(10-10) surface of AlN with one NH₂ group bonded to each outermost aluminum and one hydrogen atom to each outermost nitrogen, gain peak (mostly the N-H stretch of hydrogen-bonded NH bonded to three Al) in the infrared difference spectrum (after less before, reacting groups only, field normal to the surface, 20 cm-1 line width) of the step N-H* + HfCl4 → N-HfCl3* + HCl, in-plane cell area of 0.9 nm²
functional: r²SCAN+rVV10
remark: noisy force constants; the product may have lower forms
harmonic wavenumber: 3132 cm-1

Si(100)-(2×1), with one OH and one H on each dimer, and every OH on the same side of the row, band of the twist of CH2 bonded to C and N (the higher in wavenumber of 2 such; 2 modes per cell) at the reacting site after the step O-H* + Hf(NEtMe)4 → O-Hf(NEtMe)3* + HNEtMe, 1.2 nm² cell
functional: PBEsol
remark: the product may have lower forms
harmonic wavenumber (intensity-weighted mean): 1283 cm-1

Ge(100)-(2×1), with one H on each dimer atom, band of the bend of GeH bonded to three Ge (8 modes per cell) at the reacting site before the step Ge-H* + Hf(NMe2)4 → Ge-Hf(NMe2)3* + HNMe2, 1.3 nm² cell
functional: rev-vdW-DF2
harmonic wavenumber (intensity-weighted mean): 517 cm-1

monoclinic HfO₂, Si at the Hf position paired with a H interstitial defect, charge +1, C1 symmetry, local vibrational mode: the 3rd highest of 6, mainly a stretch of O-Si
functional: HSE06 at r²SCAN's lattice
remark: its lab check passed, but had no case like this
harmonic wavenumber: 962 cm-1

OH-terminated α-cristobalite SiO₂(101) with 4.9 single Si-OH groups per nm², band of the O-H stretch of OH bonded to Hf (the 2nd highest in wavenumber of 3 such; one mode per cell) at the reacting site before the step Hf-O-H* + SiH3(NiPr2) → Hf-O-SiH3* + HNiPr2 (earlier: HfCl4 binds at O-H and loses Cl as HCl, then H2O replaces the grafted group's Cl with OH, releasing HCl (three times)), in-plane cell area of 1.6 nm²
functional: rev-vdW-DF2
remark: such values missed their lab check in r2SCAN+rVV10
harmonic wavenumber: 3728 cm-1

alpha-Al₂O₃, C at the Al position paired with F at the O position, charge +2, C1 symmetry, local vibrational mode: the 3rd highest of 3, mostly of atoms other than the defect's C and F
functional: PBEsol at r²SCAN's lattice
remark: its lab check passed, but had no case like this
harmonic wavenumber: 1030 cm-1

β-Si₃N₄(0001) surface terminated with 6.0 NH₂ and 6.0 NH per nm², band of the N-H stretch of weakly hydrogen-bonded NH bonded to two Si (mixed with the antisymmetric N-H stretch of NH2 bonded to Hf and Si; one mode per cell) at the reacting site after the step N-H* + Hf(NMe2)4 → N-Hf(NMe2)3* + HNMe2, in-plane cell area of 1.5 nm²
functional: r²SCAN+rVV10
remark: such values missed their lab check in r2SCAN+rVV10; the product may have lower forms
harmonic wavenumber: 3520 cm-1
harmonic wavenumber with D in place of H: 2573 cm-1

H-terminated 4H-SiC(0001) (one H per surface Si atom), band of the Si-H stretch of SiH bonded to three C (4 modes per cell) at the reacting site after the step Si-H* + MoO2Cl2 → Si-MoO2Cl* + HCl, in-plane cell area of 1.0 nm²
functional: r²SCAN+rVV10
remark: the product may have lower forms
harmonic wavenumber (intensity-weighted mean): 2221 cm-1
anharmonic wavenumber (Morse estimate): 2146 cm-1
harmonic wavenumber with D in place of H: 1597 cm-1